{"compound": "a 3-atom Cu cluster on TiN(111), with a full layer of O in the places of the next N, and H on one O in three", "system": "lowest form found, unreacted with the surface", "method": "PBEsol", "remark": "the same calculation in r2SCAN+rVV10 missed its lab check; the intact adatom is only metastable; an idealized termination", "energy per atom to break the cluster up completely into isolated adatoms on the surface [eV]": 1.03, "energy to remove one atom from the cluster as an isolated adatom [eV]": 1.73}
{"compound": "a 3-atom Ir cluster on Si(100)-(2×1), with one F on each dimer atom", "system": "lowest form found, including any reaction with the surface", "method": "r2SCAN+rVV10", "remark": "this method missed its lab check; an atom lies within the surface; may include a change of the surface itself; it reacts with the surface, and a lower structure may well be missing", "energy per atom to break the cluster up completely into isolated adatoms on the surface [eV]": 0.95}